DFT results

Compound & Space group & Case & Method & Mean distance from C to 3 N neighbours (for the defect's C) [Å] & Mean distance from O to 2 Si neighbours (for the defect's O) [Å] \\
\hline
beta-Si3N4 & P63/m & C on Si's site next to O on N's site, charge -1, C1 symmetry & PBEsol at r²SCAN's lattice & 1.502 & 1.643 \\